Mg6SeS5 [C2/m] by the study of doping limits (r²SCAN+rVV10, against HSE06's band edges) → EC − EF at the n-type doping limit 0.02 eV, p-type pinning energy relative to the VBM 0.15 eV, larger of the n-type and p-type doping limits 0.15 eV
Ba3Dy2O6 [I4/mmm] by the study of doping limits (r²SCAN, against HSE06's band edges) → EC − EF at the n-type doping limit 0.45 eV, p-type pinning energy relative to the VBM 0.73 eV
Ca3Mg2Au2P4 [P-3m1] by the study of doping limits (r²SCAN, against HSE06's band edges) → EC − EF at the n-type doping limit 0.059 eV
ordered LiTa0.125Nb0.875O3 [R3] by the study of doping limits (r²SCAN, against HSE06's band edges) → EC − EF at the n-type doping limit 0.49 eV, p-type pinning energy relative to the VBM 2.21 eV
MgZn2S3 [Cmc21] by the study of doping limits (r²SCAN, against HSE06's band edges) → EC − EF at the n-type doping limit 0.29 eV, p-type pinning energy relative to the VBM -0.03 eV, larger of the n-type and p-type doping limits 0.29 eV
Cu3ScSe3 [R-3] by the study of doping limits (r²SCAN, against HSE06's band edges) → EC − EF at the n-type doping limit 1.30 eV, p-type pinning energy relative to the VBM -0.31 eV
Cd4TeS3 [R3m] by the study of doping limits (r²SCAN+rVV10, against HSE06's band edges) → EC − EF at the n-type doping limit -0.53 eV, p-type pinning energy relative to the VBM -0.72 eV
ZrSnTe4 [Cmc21] by the study of doping limits (r²SCAN+rVV10, against HSE06's band edges) → EC − EF at the n-type doping limit -0.067 eV, p-type pinning energy relative to the VBM -0.73 eV
Sr3MoO6 [R-3] by the study of doping limits (r²SCAN, against HSE06's band edges) → EC − EF at the n-type doping limit -0.47 eV, p-type pinning energy relative to the VBM 1.29 eV, minimum of the electron and hole doping limits -0.47 eV
AgZn2AlSe4 [I-42m] by the study of doping limits (r²SCAN, against HSE06's band edges) → EC − EF at the n-type doping limit 0.662 eV, p-type pinning energy relative to the VBM 0.46 eV
CaAl2O4 [P21/m] by the study of doping limits (r²SCAN, against HSE06's band edges) → EC − EF at the n-type doping limit 1.22 eV, p-type pinning energy relative to the VBM 0.80 eV
Ruddlesden-Popper Ba2ZrO4 by the study of doping limits (r²SCAN, against HSE06's band edges) → EC − EF at the n-type doping limit -0.45 eV, p-type pinning energy relative to the VBM 0.86 eV
AgHg2InSe4 [Cm] by the study of doping limits (r²SCAN, against HSE06's band edges) → EC − EF at the n-type doping limit -0.56 eV, p-type pinning energy relative to the VBM 0.24 eV
BeIn2SiN4 [I-42m] by the study of doping limits (r²SCAN, against HSE06's band edges) → EC − EF at the n-type doping limit -0.06 eV, p-type pinning energy relative to the VBM 2.41 eV
Ruddlesden–Popper Sr3Ti2O7 [I4/mmm] by the study of doping limits (r²SCAN, against HSE06's band edges) → EC − EF at the n-type doping limit -1.34 eV, p-type pinning energy relative to the VBM 1.29 eV, minimum of the electron and hole doping limits -1.34 eV
antifluorite Rb2O by the study of doping limits (r²SCAN, against HSE06's band edges) → EC − EF at the n-type doping limit 0.54 eV